Calculations on GaN(10-10) with one NH2 on each top Ga and one H on each top N, after 4.1 NH2 per nm² are replaced by F (surface unit cell of 0.99 nm²) with r²SCAN+rVV10 yield a Q_Bader (mean) of added F bound to 1 Ga of -0.77 e and an average F-Ga distance for added F with 1 bonded Ga neighbors of 1.783 Å.

Calculations on initially bare 4H-SiC(11-20), after adsorbing 7.5 HBr per nm² (1.07 nm² cell) with r²SCAN+rVV10 yield a Q_Bader (mean) of added Br bound to 1 Si of -0.70 e and an average Br-Si distance for added Br with 1 bonded Si neighbors of 2.241 Å.